At the r²SCAN-D4//ωB97X-D3(BJ) level, gas-phase NbI₃ fragmenting into NbI₂ and atomic iodine (remark: not checked against measurements) shows a bond cleavage energy at 0 K of 3.02 eV.
At the ωB97M-V//ωB97X-D3(BJ) level, gas-phase Al(CF₃)Cl fragmenting into Al(CF₃) and atomic chlorine (remark: not checked against measurements) shows a bond cleavage energy at 0 K of 3.27 eV.
At the PBE0-D3(BJ)//ωB97X-D3(BJ) level, the gas-phase dissociation Mo(CO)3(PMe3) → Mo(CO)3 + PMe3 (remark: not checked against measurements) shows a bond cleavage energy at 0 K of 1.86 eV.
At the PBE0-D3(BJ)//ωB97X-D3(BJ) level, the gas-phase dissociation SnCl3(NEtMe) → SnCl3 + NEtMe (remark: not checked against measurements) shows a bond cleavage energy at 0 K of 2.34 eV.